Calculated properties

* Sn_4 on the Ru(0001) surface with θ_H = 1 ML in fcc hollows, best structure from the search, no reaction with the substrate: DFT (PBEsol) (remark: the same calculation in r2SCAN+rVV10 missed its lab check; the program warned about an electronic state) mean adsorption energy per atom relative to free atoms (positive = exothermic) 3.87 eV
* rhombohedral AlLaO3, substitutional F on the O site paired with substitutional Sr on the La site (FO–SrLa), global-minimum configuration found for each charge state: HSEsol (remark: rough, as the host's stress is far from linear; depends on the cell's size; not checked against measurements) relaxation volume of the defect with charge 0 0.5 Å³, slope of the defect formation energy versus biaxial strain in the (001) plane (tensile positive) for charge state 0 179 meV/%, lowest slope of formation energy vs. tensile strain among defect orientations, uniaxial stress along [100], charge 0 32 meV/%, highest slope of formation energy vs. tensile strain among defect orientations, uniaxial stress along [100], charge 0 34 meV/%